With HSE06 ΔSCF on r2SCAN+rVV10 geometries, we obtain for a surface Si atom (bonded to 3 Si, and to Si of the adsorbate; 0.2 Å above the adsorbate-free surface's top heavy atom) beside the adsorbed product of the step Si-H* + SiMe3(NMe2) → Si-SiMe3* + HNMe2 on Si(110), with one H on each top Si atom (coverage 0.80 per nm²) (remark: its lab check passed, but had no case like this; the product may have lower forms) a core-level Si 2p3/2 binding energy (from the vacuum level of the adsorbate-free surface, calibrated to one measured line) of 103.97 eV and a core-level Si 2p3/2 binding-energy shift (relative to the substrate's own line) of 0.01 eV.